When the (10-10) surface plane of rhombohedral MgZrN2 [R-3m] (5.6 Å thick) is calculated with PET-OMAD-S (machine-learned potential), the E_surf is 3.0 J m-2.
We ran DFT-PBEsol on the (11-20) surface plane of trigonal CdSiCS [P3m1] (6.7 Å thick) and found that its E_surf is 0.6 J m-2.
We ran SevenNet-l3i5 (machine-learned potential) on the (100) surface plane of tetragonal SrLaCuO4 [I4mm] (5.7 Å thick) and found that its E_surf is 1.0 J m-2.
We ran DFT (r2SCAN) on the (0001) surface of Te [P3121] (8.0 Å film) and found that its E_surf is 0.6 J m-2.